Computed values

At the r²SCAN with semicore states level, an In atom (bonded to 5 O at 2.03 to 2.56 Å) in In-Ga-Zn oxide (amorphous, 3:1:1 metal atomic ratio) (defect-free, quenched sample 2) (remark: such values missed their lab check, which had only other elements; a learned potential made the glass) shows a nuclear quadrupole interaction constant C_Q(¹¹⁵In) of -294 MHz.
According to r2SCAN meta-GGA, an In atom (bonded to 5 O; 2.80 Å from the defect) at an O vacancy holding one H (charge -1; as H on metal; the missing O was bonded to 2 In and 1 Ga; nearest metals Zn at 1.5 Å, In at 1.9 Å, Zn at 2.1 Å, Zn at 2.6 Å and Ga at 3.0 Å) in InGaZnO4 quenched into the amorphous state at 270 K ps⁻¹ (remark: such values missed their lab check, which had only other elements; a learned potential made the glass; metals trap two of the electrons, and in HSE06 such forms are almost never as stable as charge +1; includes a lasting rearrangement of the glass) has a nuclear quadrupole interaction constant C_Q(¹¹⁵In) of 186 MHz and a quadrupole asymmetry parameter η of 0.31.
At the r²SCAN with semicore states level, an In atom (bonded to 5 O at 2.06 to 2.25 Å) in amorphous In-Ga-Zn oxide (In:Ga:Zn = 3:1:2) (defect-free, quenched sample 5) (remark: such values missed their lab check, which had only other elements; a learned potential made the glass; the sign means little, as η is near 1) shows a nuclear quadrupole interaction constant C_Q(¹¹⁵In) of 287 MHz.
At the HSE06 on r²SCAN geometries level, an In atom (bonded to 4 O and 1 H; to 5 O without the defect; 2.07 Å from the defect) at an O vacancy holding one H (charge -1; as H on metal; the missing O was bonded to 3 In and 1 Ga; nearest metals In at 1.8 Å, In at 2.4 Å, Ga at 2.6 Å, In at 3.5 Å and In at 3.6 Å) in In-Ga-Zn oxide (amorphous, 2:1:1 metal atomic ratio) (remark: such values missed their lab check, which had only other elements; a learned potential made the glass; it may ionize in a larger cell; metals trap two of the electrons, and in HSE06 such forms are almost never as stable as charge +1; includes a lasting rearrangement of the glass; the sign means little, as η is near 1) shows a nuclear quadrupole interaction constant C_Q(¹¹⁵In) of -328 MHz.